crystal, symmetry, case, functional, remark, average electron effective mass [m_0]
In2CdF4, I4/mmm, -, r²SCAN, -, 0.49
Al4P3N, "P-43m, No. 215", -, r²SCAN, -, 0.26
W4Se7Te, P3m1, -, PBE+D3(BJ), -, 0.48
Cd2K3Cl7, "I4/mmm, No. 139", under biaxial strain of -2.25% in the (100) plane, GGA-PBE, -, 0.44
Al5B2P7, "Imm2, No. 44", under biaxial strain of -1.5% in the (001) plane, GGA-PBEsol, -, 0.39
MgPbSe2, "R3m, No. 160", -, rev-vdW-DF2, -, 0.33
cubic TaBiBa2O6, "Fm-3m, No. 225", -, GGA-PBE, -, 0.68
TiZrBa2O6, "P4/mmm, No. 123", -, GLLB-SC, -, 0.83
MoWTe4, "P-6m2, No. 187", -, r2SCAN+rVV10, -, 0.48
TiSr2GeO6, "Fm-3m, No. 225", -, revPBE, doubtful, 1.70
Ag3Cl2Br, "P-6m2, No. 187", -, revPBE+D3(BJ), -, 0.24
Sr3Hf2ZrO9, P-3m1, -, GGA-PBEsol, -, 0.48
Sc2InN3, Immm, "-3.6% uniaxial strain along [100], other dimensions held", GGA-PBE, -, 0.40
Sr3SiSe, P3m1, -, GLLB-SC, doubtful, 0.25
Al2ZnS4, "Fd-3m, No. 227", "ε_[110] = +0.8%, uniaxial", PBE+rVV10L, -, 0.38
GaAgCs2Cl6, "P-3m1, No. 164", -, GGA-PBE, -, 0.73
SnHfPb2O6, "P4/mmm, No. 123", cell parameters taken from Pb2TiSnO6, GGA-PBE, -, 0.26
K2Ge2Se5, "P2_1/m, No. 11", -, GGA-PBE, -, 0.37
PtZrS2Se2, "Pm, No. 6", -, GGA-PBE, doubtful, 0.51
Ca2TiGeN4, I-4, "-3% biaxial strain in the (001) plane, other dimensions held", GGA-PBE, -, 0.95
Hg3PbSe2Te2, "Pm, No. 6", -, GGA-PBE, doubtful: the gap is so narrow that the bands may be inverted, 0.13
MoSe2, -, "sheet, +2.25% biaxial strain in its plane", r²SCAN, -, 0.44
PbZrBa2O6, "P4/mmm, No. 123", under biaxial strain of +2.4% in the (001) plane, GGA-PBEsol, -, 0.20
Al2Ga2PAs3, "P-4m2, No. 115", under biaxial strain of +0.5% in the (001) plane, r2SCAN+D3(BJ)-ATM, doubtful, 0.21